Computed values

Within PBEsol+SOC, the (100) surface plane of RuCo4Ni2 (I4mm) (3.8 Å film) is found to have a work function of 4.53 eV.

A neutral La vacancy in LaScO3 (P-6m2) (45-atom cell, from the pure elements) was studied in SevenNet-l3i5 (machine-learned potential), where its formation energy equals 7.32 eV.

Within HSE06+D3(BJ), a freestanding sheet of ZrSn4S10 (C2/m) (1 layer) (remark: doubtful: it includes the strain energy of another functional's geometry) is found to have a formation energy of -0.70 eV/atom.

Within DFT-PBEsol, an Ir dopant on a Co site (13-fold site) in Ti3Co2 (P4/mmm) (1 in 16) is found to have a substitution energy of -1.01 eV.

P substituting for Se (next to 6 Sn) in Sn2GeSeTe2 (P3m1) (1 in 6) was studied in DFT-HSE06 (remark: doubtful: it includes the strain energy of another functional's geometry), where its substitution energy equals 1.20 eV.

Within DFT-r2SCAN, a Mg dopant on a Mo site (15-fold site) in Mo5Si3 (C2/c) (1 in 20) is found to have a density of states within about 0.4 eV of the Fermi level of 0.581 states/eV per atom.

Within DFT-HSE06, Ni substituting for Pd in Rh2PdAl3 (P4/mmm) (1 in 4) (remark: doubtful: it includes the strain energy of another functional's geometry) is found to have a substitution energy of 0.79 eV.

Neutral interstitial Rb in RbMgIrCl6 (P312) (27-atom cell) was studied in r2SCAN+D3(BJ)-ATM, where its net spin moment of the cell equals 1 μB and its largest spin moment on one atom equals 0.223 μB.

Within DFT-HSE06, the (010) surface plane of MgCdSSe (Cm) (6.3 Å film) is found to have an ionization potential of 6.60 eV.

Within DFT-r2SCAN, the (100) surface plane of Ti3Zn2Ga (Cmmm) (7.9 Å film) is found to have a surface energy of 1.83 J/m2.

Within DFT-PBEsol, VIn2Ga2 (Fmmm) is found to have a formation energy of 0.02 eV/atom.

A Sn dopant on an In site (site 4 of 6) in In6GaPAs6 (Imm2) (1 in 12) was studied in OFR2 (remark: doubtful: it includes the strain energy of another functional's geometry), where its substitution energy equals 1.10 eV.

KSeO4F (P-1) was studied in DFT-r2SCAN, where its calculated band gap equals 3.59 eV.

A Mn dopant on a Ti site in Tl2InTiCl6 (R-3) (1 in 4) was studied in PBEsol+SOC, where its net spin moment of the cell equals 6.997 μB, its largest spin moment on one atom equals 4.383 μB and its largest orbital moment on one atom, in size equals 0.034 μB.

Within DFT-r2SCAN, a neutral vacancy on the Ca sublattice in Ca2RuRh3Si4 (P-4m2) (30-atom cell) is found to have a mean outward shift of the defect site's first shell of neighbours of -0.011 Å and a largest shift of a host atom of 0.029 Å.

Within HSE06+D3, a freestanding sheet of HfSnSe4 (P21/m) (2 layers) is found to have a calculated smallest direct gap of 1.751 eV.